## the gas-phase dissociative electron attachment e⁻ + IrMe2 → IrMe + CH3⁻
B2GP-PLYP-D3(BJ)//ωB97X-D3(BJ) results
remark: not checked against measurements
thermochemical onset at 0 K: 2.68 eV

## gas-phase ion-pair formation e⁻ + MoO2(NMe2)2 → MoO2(NMe2)⁻ + NMe2⁺ + e⁻
r2SCAN-D4//ωB97X-D3(BJ) results
remark: not checked against measurements; a ground state's spin is unsure; the ion is taken intact, though it has a lower isomer
thermochemical onset at 0 K: 10.56 eV

## the gas-phase ion-pair formation e⁻ + HfCl4(NHMe2) → HfCl4⁻ + HNMe2⁺ + e⁻
B2GP-PLYP-D3(BJ)//ωB97X-D3(BJ) results
remark: not checked against measurements
thermochemical onset at 0 K: 8.32 eV

## gas-phase dissociative ionization e⁻ + ZnEt(SiMe3) → Zn(SiMe3) + C2H5⁺ + 2 e⁻
PBE0-D3(BJ)//ωB97X-D3(BJ) results
remark: not checked against measurements
thermochemical onset at 0 K: 10.71 eV

## gas-phase DEA reaction WS₃ + e⁻ → WS₂⁻ + S
B2GP-PLYP-D3(BJ)//ωB97X-D3(BJ) results
remark: not checked against measurements
thermochemical onset at 0 K: 2.86 eV

## electron-impact ion-pair formation from gas-phase HfF₃Cl giving HfF₃⁺ and Cl⁻
PBE0-D3(BJ)//ωB97X-D3(BJ) results
remark: not checked against measurements
thermochemical onset at 0 K: 9.76 eV

## the gas-phase ion-pair formation e⁻ + MoCp2 → MoCp⁺ + Cp⁻ + e⁻
PBE0-D3(BJ)//ωB97X-D3(BJ) results
remark: not checked against measurements
thermochemical onset at 0 K: 9.37 eV

## the gas-phase dissociative electron attachment e⁻ + HOCl → OH⁻ + Cl
r2SCAN-D4//ωB97X-D3(BJ) results
remark: not checked against measurements
thermochemical onset at 0 K: 0.67 eV

## the gas-phase dissociative electron attachment e⁻ + CrOBr2 → CrOBr⁻ + Br
r2SCAN-D4//ωB97X-D3(BJ) results
remark: not checked against measurements
thermochemical onset at 0 K: 1.35 eV

## the gas-phase dissociative electron attachment e⁻ + GaMe(vinyl) → GaMe + C2H3⁻
B2GP-PLYP-D3(BJ)//ωB97X-D3(BJ) results
remark: not checked against measurements
thermochemical onset at 0 K: 1.20 eV

## gas-phase dissociative ionization e⁻ + Sc(OMe)3 → Sc(OMe)2 + OCH3⁺ (rearranged) + 2 e⁻
PBE0-D3(BJ)//ωB97X-D3(BJ) results
remark: not checked against measurements
thermochemical onset at 0 K: 12.02 eV

## the gas-phase dissociative electron attachment e⁻ + RuCpEt → RuEt + Cp⁻
r2SCAN-D4//ωB97X-D3(BJ) results
remark: not checked against measurements; a species has a lower, rearranged form
thermochemical onset at 0 K: 2.42 eV

## gas-phase dissociative ionization e⁻ + As(tBu)Cl2 → AsCl2 + tBu⁺ + 2 e⁻
CCSD(T)//ωB97X-D3(BJ) results
remark: not checked against measurements
thermochemical onset at 0 K: 9.37 eV

## Br-atom loss on electron ionization of gaseous RuBr₂(CO)₃ (products: RuBr(CO)₃⁺ + Br + 2 e⁻)
PBE0-D3(BJ)//ωB97X-D3(BJ) results
remark: not checked against measurements
thermochemical onset at 0 K: 10.49 eV

## the gas-phase dissociative ionization e⁻ + ZrF(OH)3 → Zr(OH)3⁺ + F + 2 e⁻
PBE0-D3(BJ)//ωB97X-D3(BJ) results
remark: not checked against measurements
thermochemical onset at 0 K: 12.87 eV

## gas-phase DEA reaction SiOCl + e⁻ → SiO + Cl⁻
r2SCAN-D4//ωB97X-D3(BJ) results
remark: not checked against measurements
thermochemical onset at 0 K: -1.34 eV

## the gas-phase dissociative ionization e⁻ + InMe2F → InMe2 + F⁺ + 2 e⁻
ωB97M-V//ωB97X-D3(BJ) results
remark: not checked against measurements
thermochemical onset at 0 K: 22.66 eV

## the gas-phase ion-pair formation e⁻ + CBr2I → CBr2⁺ + I⁻ + e⁻
CCSD(T)//ωB97X-D3(BJ) results
remark: not checked against measurements
thermochemical onset at 0 K: 7.54 eV

## gas-phase DEA reaction GeH₂I₂ + e⁻ → GeHI₂⁻ + H
r2SCAN-D4//ωB97X-D3(BJ) results
remark: not checked against measurements
thermochemical onset at 0 K: -0.04 eV

## gas-phase dissociative electron attachment e⁻ + Co(allyl)(CO)2 → Co(allyl)(CO)⁻ + CO
r2SCAN-D4//ωB97X-D3(BJ) results
remark: not checked against measurements; the double hybrid and the other functionals disagree
thermochemical onset at 0 K: 0.90 eV

## gas-phase EI fragmentation pathway CHF₂Br + e⁻ → CHF₂ + Br⁺ + 2e⁻
PBE0-D3(BJ)//ωB97X-D3(BJ) results
thermochemical onset at 0 K: 14.66 eV

## gas-phase dissociative ionization e⁻ + SiEt(OMe) → SiEt + OCH3⁺ (rearranged) + 2 e⁻
B2GP-PLYP-D3(BJ)//ωB97X-D3(BJ) results
remark: not checked against measurements
thermochemical onset at 0 K: 11.85 eV

## gas-phase dissociative ionization e⁻ + TiCl2(OEt) → TiCl(OEt)⁺ + Cl + 2 e⁻
r2SCAN-D4//ωB97X-D3(BJ) results
remark: not checked against measurements
thermochemical onset at 0 K: 11.83 eV

## the gas-phase dissociative ionization e⁻ + InH2(NEt2) → InH(NEt2) + H⁺ + 2 e⁻
PBE0-D3(BJ)//ωB97X-D3(BJ) results
remark: not checked against measurements
thermochemical onset at 0 K: 16.53 eV

## gas-phase dissociative electron attachment e⁻ + GeCl3(NMe2) → GeCl2(NMe2)⁻ + Cl
PBE0-D3(BJ)//ωB97X-D3(BJ) results
remark: not checked against measurements
thermochemical onset at 0 K: 0.79 eV

## gas-phase dissociative electron attachment e⁻ + Pd(allyl)2 → Pd(allyl) + allyl⁻
PBE0-D3(BJ)//ωB97X-D3(BJ) results
remark: not checked against measurements
thermochemical onset at 0 K: 2.52 eV

## gas-phase dipolar dissociation e⁻ + CoH(CO)₃ → CoH(CO)₂⁻ + CO⁺ + e⁻
PBE0-D3(BJ)//ωB97X-D3(BJ) results
remark: not checked against measurements; the double hybrid and the other functionals disagree
thermochemical onset at 0 K: 14.05 eV

## gas-phase dissociative electron attachment e⁻ + AlMe2(dmae) → AlMe(dmae) + CH3⁻, dmae: 2-dimethylaminoethoxo
r2SCAN-D4//ωB97X-D3(BJ) results
remark: not checked against measurements
thermochemical onset at 0 K: 3.54 eV

## gas-phase ion-pair formation e⁻ + Ta(OMe)4 → Ta(OMe)3⁺ + OCH3⁻ + e⁻
r2SCAN-D4//ωB97X-D3(BJ) results
remark: not checked against measurements
thermochemical onset at 0 K: 8.06 eV

## the gas-phase dissociative electron attachment e⁻ + InMe2(CH2Ph) → InMe(CH2Ph)⁻ + CH3
PBE0-D3(BJ)//ωB97X-D3(BJ) results
remark: not checked against measurements
thermochemical onset at 0 K: 0.98 eV

## gas-phase dissociative electron attachment e⁻ + SiH3(NHtBu) → SiH2(NHtBu)⁻ + H
PBE0-D3(BJ)//ωB97X-D3(BJ) results
remark: not checked against measurements
thermochemical onset at 0 K: 2.62 eV

## gas-phase ion-pair formation e⁻ + PhNO2 → C6H4NO2⁺ (SMILES O=[N+]([O-])c1[c]cccc1) (rearranged) + H⁻ + e⁻, parent molecule: nitrobenzene
B2GP-PLYP-D3(BJ)//ωB97X-D3(BJ) results
remark: not checked against measurements
thermochemical onset at 0 K: 11.98 eV